Calculated properties

Calculations on MnIr4CuGa2 (space group P4/mmm) with SCAN (remark: not the ground state; doubtful: it includes the strain energy of another functional's geometry) yield a ΔE_f of -0.29 eV atom⁻¹.

Calculations on MgFePd6 (space group I4mm) with DFT (PBEsol) yield a total magnetic moment per atom of 0.57 Bohr magnetons per atom.

With r2SCAN meta-GGA, we obtain for BaVSSe2 (space group Amm2) (no spin) (remark: doubtful: the gap is so narrow that the bands may be crossed or inverted) a calculated minimum vertical band gap of 0.223 eV.

With PET-OMat-S (machine-learned potential), we obtain for Ge4Sn3Se2Te5 (space group R3m) a single-crystal elastic constant C44 of 13.56 GPa, an isotropic Poisson ratio (VRH) of 0.300, a longitudinal acoustic velocity (polycrystalline average) of 2.847 km/s, an isotropic aggregate V_S of 1.520 km/s and an elastic Debye temperature θ_D of 164.3 K.